Calculated properties

formula  case  functional  remark  Zn 1s binding energy shift in the initial-state approximation, relative to the Zn mean in the pristine film [eV]  initial-state contribution to the Zn 1s binding energy shift, referenced to the same atom with no defect present [eV]
InGaZnO₄ quenched into the amorphous state at 3 K ps⁻¹  Zn atom (bonded to 5 O; to 4 O without the defect; 2.61 Å from the defect) at interstitial H (charge -1; as a hydroxyl; nearest metals Ga at 2.4 Å, Zn at 2.5 Å, Zn at 2.6 Å, In at 2.7 Å and In at 2.8 Å)  DFT-r2SCAN  not checked against measurements; a learned potential made the glass; metals trap two of the electrons, and in HSE06 such forms are almost never as stable as charge +1; includes a lasting rearrangement of the glass; without the cell's charged background, about 0.2 eV higher per unit of positive charge; with the core hole its sign may differ  0.01  -0.37